Mg5 Pd2 Y1 (#71) | r²SCAN | EFG tensor eigenvalue Vzz for Y: 9.48 ×10²¹ V/m² | Y-site field-gradient asymmetry parameter: 0.06 | EFG tensor eigenvalue Vzz for Pd: -2.58 ×10²¹ V/m² | Pd-site field-gradient asymmetry parameter: 0.04 | modulus of the palladium nuclear quadrupole coupling e²Qq/h: 41.1 MHz | highest nuclear quadrupole resonance frequency of palladium: 12.3 MHz